| compound | symmetry | system | functional | remark | workfunction [eV] |
|---|---|---|---|---|---|
| B5N2P3 | Imm2, orthorhombic | (010) surface plane, 7.4 Å film | PBE+D3(BJ) | - | 5.54 |
| NbAl12 | Im-3, cubic | (001) surface plane, 7.6 Å film | LDA | - | 4.09 |
| PbGe | R-3m, rhombohedral | (11-20) surface plane, 5.1 Å film | LDA | - | 4.29 |
| tantalum | - | film with its surfaces parallel to the (001) planes, about 10 Å thick, with Ti for the outermost Ta | GGA-PBE | - | 3.27 |
| SnCSi6 | R3m, rhombohedral | (11-20) surface plane, 11.3 Å film | GGA-PBE | - | 4.23 |
| TeS3 | Im-3m | (111) surface, 8.0 Å film | GGA-PBEsol | - | 5.66 |
| CaFe2P2 | I4/mmm | (100) surface, 5.7 Å film | GGA-PBEsol | - | 4.07 |
| TiW2 | Fmmm, orthorhombic | (001) surface plane, 20.0 Å film | LDA | - | 5.28 |
| carbon | - | substitutional boron in a sheet, 3.12% B | r²SCAN | doubtful | 5.08 |
| AgTiGe | - | film with its surfaces parallel to the (10-10) planes, about 12 Å thick (on the ordered crystal's own axes), with Zn for the outermost Ag | r²SCAN | doubtful | 4.19 |
| NiPd | R-3m, rhombohedral | (11-20) surface plane, 8.1 Å film | PW91 | - | 4.43 |
| WMoSe4 | - | tantalum-for-tungsten substitution in a sheet, 1 in 6 | GGA-PBE | - | 5.29 |
| HfZr4N5 | Immm, orthorhombic | (010) surface plane, 6.8 Å film | GGA-PBEsol | - | 2.24 |
| SnGe2Bi3Sb3Se12 | - | isolated sheet | GGA-PBEsol | - | 5.57 |
| MoSSe | P63mc, hexagonal | isolated sheet, 4 layers | LDA | doubtful | 3.89 |
| delta-titanium hydride | - | (111) surface plane, 7.7 Å film | LDA | - | 4.63 |